First-principles data

crystal, space group, system, functional, remark, result
Sn2Ge5, P-1, "P substituting for Ge (site 2 of 5), 1 in 20", GGA-PBEsol, -, N(E) within ~0.4 eV of EF 0.165 states/eV per atom
ScSi, Pnma, "Ga substituting for Si, 1 in 16", GAM, -, N(E) within ~0.4 eV of EF 0.497 states/eV per atom
A15 SnTa3, -, "point defect Si_Sn, 1 in 8", MS0, -, N(E) within ~0.4 eV of EF 0.923 states/eV per atom
Sr3Ag11, C2/m, "Hf substituting for Sr (16-fold site), 1 in 6", HSE, -, N(E) within ~0.4 eV of EF 0.362 states/eV per atom
AlTaZrC, "P63mc, #186", -, HSE, -, N(E) within ~0.4 eV of EF 0.261 states/eV per atom; shear modulus (VRH average) 123.3 GPa; aggregate Young's modulus Y (VRH) 298.2 GPa; elastic stiffness constant C11 339.9 GPa; elastic stiffness constant C12 83.63 GPa; elastic stiffness constant C13 102.7 GPa
Zn4Sc5Mg, "P4/mmm, #123", "point defect Ti_Sc (site 3 of 3), 1 in 20", r²SCAN, -, N(E) within ~0.4 eV of EF 0.751 states/eV per atom; spin polarization P close to the Fermi level -0.35 %; largest on-site spin moment 1.435 Bohr magnetons
FePtPdCu, I-4m2, "Al substituting for Pt, 1 in 8", r²SCAN, -, N(E) within ~0.4 eV of EF 0.431 states/eV per atom; spin polarization P close to the Fermi level -42.25 %; net spin magnetisation per cell 30.84 Bohr magnetons; largest on-site spin moment 3.447 Bohr magnetons
CdI2-type TiTe2, -, "point defect Ta_Ti, 1 in 9", rev-vdW-DF2, -, N(E) within ~0.4 eV of EF 0.554 states/eV per atom
ScZr4Ni5Sn5, R3m, "neutral Zr vacancy (site 4 of 4), 45-atom cell", GGA-PBEsol, -, N(E) within ~0.4 eV of EF 0.658 states/eV per atom
NbV5Mo2, I4/mmm, -, r2SCAN+SOC, -, N(E) within ~0.4 eV of EF 1.297 states/eV per atom
IrLaGe, "P63/mmc, #194", "point defect V_Ge^×, 24-atom cell", GGA-PBEsol, -, N(E) within ~0.4 eV of EF 0.782 states/eV per atom
Pd3V, "P63/mmc, #194", "point defect Ag_Pd, 1 in 18", GGA-PBEsol, -, N(E) within ~0.4 eV of EF 0.947 states/eV per atom; spin polarization P close to the Fermi level 47.95 %; net spin magnetisation per cell 6.766 Bohr magnetons; largest on-site spin moment 1.063 Bohr magnetons
W5Ge4Si6, "I4mm, #107", -, HSE, -, N(E) within ~0.4 eV of EF 0.097 states/eV per atom
Bi4ScZr3Cd4, "I-42m, #121", -, GGA-PBEsol, -, N(E) within ~0.4 eV of EF 0.566 states/eV per atom; alloy formation enthalpy from the P4/nmm parent compounds CdScBi and CdZrBi 13.62 meV/atom
CaAuBi, Cmc21, "neutral Au vacancy, 24-atom cell", HSEsol, "doubtful: the average over energy may be far from the value at the Fermi level itself, and can even change the other way", N(E) within ~0.4 eV of EF 0.133 states/eV per atom
Ni5Pt2Fe2Mn, "P4/mmm, #123", "point defect Cu_Ni (next to 4 Fe, 4 Ni and 4 Pt), 20% Cu", vdW-DF2, -, N(E) within ~0.4 eV of EF 1.235 states/eV per atom; spin polarization P close to the Fermi level -12.79 %; net spin magnetisation per cell 7.776 Bohr magnetons; largest on-site spin moment 2.585 Bohr magnetons
NbTa3Ti4C8, "P-1, #2", "point defect Nb_Ta^× (site 1 of 2), 32-atom cell", r²SCAN, -, N(E) within ~0.4 eV of EF 0.290 states/eV per atom
Hf2Ti3Si4, P21/c, "Al substituting for Si (next to 3 Hf, 1 Si and 5 Ti), 6.25% Al", r2SCAN+SOC, -, N(E) within ~0.4 eV of EF 0.591 states/eV per atom
Zr2ScMg, "Pmm2, #25", -, MVS, -, N(E) within ~0.4 eV of EF 0.908 states/eV per atom
Ta2CrC3, P-3m1, -, r²SCAN, -, N(E) within ~0.4 eV of EF 0.286 states/eV per atom; spin polarization P close to the Fermi level 10.90 %; largest on-site spin moment 2.324 Bohr magnetons
AlNi2Nb, "P63/mmc, #194", -, MS0, -, N(E) within ~0.4 eV of EF 0.542 states/eV per atom
PtPS, "P213, #198", -, GGA-PBEsol, -, N(E) within ~0.4 eV of EF 0.492 states/eV per atom
Ba2Pd3In, R-3m, "neutral In vacancy, 24-atom cell", HSE, -, N(E) within ~0.4 eV of EF 0.384 states/eV per atom
Pd2Sc3Ge4, "C2/m, #12", "point defect Al_Ge (9-fold site), 1 in 12", r2SCAN-L, -, N(E) within ~0.4 eV of EF 0.449 states/eV per atom